| compound | space group | system | method | remark | result |
|---|---|---|---|---|---|
| Si9C | R3m | - | LDA | - | N(E) within ~0.4 eV of E_F 0.083 states/eV per atom |
| SbScSeTe2 | - | Te(Se)^{×} center in a sheet, 35-atom cell | r²SCAN | doubtful | ionization potential 5.22 eV |
| ScVB2 | P21/m | (010) surface, 4.6 Å film | r2SCAN+rVV10 | - | N(E) within ~0.2 eV of E_F 0.549 states/eV per atom |
| MgZnO2 | R3m | (11-20) surface, 8.1 Å film | PBE | - | ionization potential 5.51 eV |
| CuPt-ordered AsIn2P | - | Fe(In) center (next to 1 As and 3 P), 1 in 14 | PBEsol | doubtful: the moment doesn't fit the electron count, so bands are partly filled on this k-mesh | calculated gap between the highest occupied and lowest unoccupied levels 0.000 eV |
| trigonal PtSeTe | No. 156 | (11-20) facet, 7.8 Å film | LDA | - | E_vac − E_F 5.27 eV |
| tetragonal magnesium fluoride | - | V(F)^{×} center, 24-atom cell | r²SCAN | - | mean outward relaxation of the nearest neighbours around the defect -0.003 Å; maximum host-atom displacement 0.016 Å |
| trigonal C2GePb3 | No. 156 | (11-20) facet, 7.8 Å film | r²SCAN | - | N(E) within ~0.2 eV of E_F 0.349 states/eV per atom |
| tetragonal CTe2Ti2 | No. 139 | - | r2SCAN+rVV10 | - | calculated E_gap 0.00 eV |
| monoclinic NbO8Ti3 | No. 10 | - | PBEsol | doubtful | N(E) within ~0.4 eV of E_F 0.324 states/eV per atom |
| cubic barium chloride | - | - | PBEsol | - | calculated E_g (direct) 5.463 eV |
| BaSrCuO2Br | R3m | - | LDA | - | atomic volume 22.9 Å³/atom |
| CdZnSe2 | P-4m2 | - | PBEsol | - | atomic volume 25.2 Å³/atom |
| trigonal Al5InP6 | No. 157 | - | PBE+D3 | - | hole eff. mass (directional harmonic avg.) 0.405 m0 |
| trigonal S2Se2TiZr | No. 164 | V(Zr)^{×} center, 24-atom cell, from the pure elements | MACE-MPA-0 (machine-learned potential) | doubtful: it includes the strain energy of another functional's geometry | formation energy E_f 6.77 eV |
| trigonal Cl3K2Na | No. 164 | (11-20) facet, 8.6 Å film | HSE06@PBE | - | ionization potential 7.02 eV |
| hexagonal MoS2Se2V | No. 187 | H(i)^{×} center, 24-atom cell, from the pure elements | PBE+D3(BJ) | - | formation energy E_f -0.09 eV |
| monoclinic SSeSn | No. 8 | sheet, 1 layer | PBE+D3(BJ) | - | ⟨d_NN⟩ 2.635 Å; vertical distance between the top and bottom atoms 3.264 Å; lattice parameter a 7.491 Å; b lattice parameter 12.97 Å |
| tetragonal AlCu2InSe4 | No. 82 | V(In)^{×} center, 32-atom cell, from the pure elements | PET-MAD-S 1.6+D3(BJ) (machine-learned potential) | - | formation energy E_f 2.61 eV |
| monoclinic AlN3ScY | No. 6 | V(Al)^{×} center (6-fold site), 24-atom cell | optB88-vdW | doubtful: the moment doesn't fit the electron count, so bands are partly filled on this k-mesh | calculated largest spacing between adjacent energy levels near the Fermi level 0.583 eV; calculated gap between the highest occupied and lowest unoccupied levels 0.000 eV |
| orthorhombic AlAs2In2Sb | No. 44 | (010) facet, 4.3 Å film | PBEsol | - | ⟨d_NN⟩ 2.562 Å; slab thickness between the outermost nuclei 4.235 Å; minimum interatomic distance 2.507 Å |
| HfZr2TiS8 | C222 | - | MACE-MPA-0+D3(BJ) (machine-learned potential) | - | formation enthalpy -1.45 eV atom⁻¹ |
| β-Ge3N4 | P63/m | neutral N vacancy (site 2 of 2), 28-atom cell, N-rich | PBE | doubtful: it includes the strain energy of another functional's geometry | formation energy E_f 2.09 eV |
| alpha-hafnium | - | N(i)^{×} center, 36-atom cell, from the pure elements | vdW-DF-cx | doubtful: it includes the strain energy of another functional's geometry | formation energy E_f -4.60 eV |